First-principles data

We ran HSE06 on GaAl<sub>4</sub>N<sub>2</sub>Sb<sub>3</sub> [I-4m2] (remark: doubtful: it relaxed to a cell whose proportions differ from the given one's by over 8%) and found that its electronic DOS in a window of about ±0.2 eV centered on the Fermi energy is 0.203 states/eV per atom.